Q: What does PET-MAD-S 1.6 (machine-learned potential) give for Pb3Cd3Se2Te4 (space group P3m1)?
A: The energy of formation is -0.47 eV/atom.

Q: What does LAK give for Pb4Sn2Se3Te3 (space group Cm) (remark: doubtful: it includes the strain energy of another functional's geometry)?
A: The energy of formation is -0.41 eV/atom.

Q: What does PW91 give for GeSi3O8 (space group Pmm2) (remark: doubtful: it includes the strain energy of another functional's geometry)?
A: The energy of formation is -2.36 eV/atom.

Q: What does PET-OMAD-S (machine-learned potential) give for Sb3AlPAs3 (space group Pm)?
A: The energy of formation is -0.01 eV/atom.

Task: estimate the DFT (PBE) result for GeC (space group P63/mmc) (remark: doubtful: it includes the strain energy of another functional's geometry).
Answer: energy of formation 0.81 eV/atom

Task: estimate the DFT (PBE) result for FeZrP (space group Pnma).
Answer: energy of formation -1.09 eV/atom

Task: estimate the PBE+rVV10L result for delta2-molybdenum mononitride (remark: doubtful: it includes the strain energy of another functional's geometry).
Answer: energy of formation -0.52 eV/atom
As measured, MoN (phase not stated) has a formation enthalpy of -17 kcal/mol, or -0.369 eV/atom.

Task: estimate the DFT (PBEsol) result for Zn5S2SeTe2 (space group R3m).
Answer: energy of formation -0.56 eV/atom

Task: estimate the LAK result for CoNiSi (space group Pnma) (remark: doubtful: it includes the strain energy of another functional's geometry).
Answer: energy of formation -0.22 eV/atom

Q: What does DFT-LDA give for Cr2PAs (space group Pmn21) (remark: doubtful: it includes the strain energy of another functional's geometry)?
A: The energy of formation is -0.39 eV/atom.

Task: estimate the MACE-MPA-0 (machine-learned potential) result for TaTi2CN2 (space group P3m1).
Answer: energy of formation -0.98 eV/atom

Task: estimate the DFT (PBEsol) result for Ni2Pt3CuFe2 (space group Pmmm) (remark: not the ground state).
Answer: energy of formation -0.12 eV/atom